Task: estimate the DFT-r2SCAN result for the recoil ejection of F from the surface of aminated monoclinic HfO2(001), with 3.8 bridging NH2 and 3.8 bridging OH per nm², then modified (added HF: 5.7 per nm²) (kick along the outward normal to the F atom, which has 1 F-Hf bond to the surface and lies 2.32 Å below the highest atom, 1.06 nm² cell at 0 K).
Answer: F–Hf distance (bond to the surface, before recoil) 2.02 angstrom, net atomic charge from Bader analysis of the F atom about to be kicked -0.76 e and mean Bader charge on the bonded Hf neighbors before the kick 2.68 e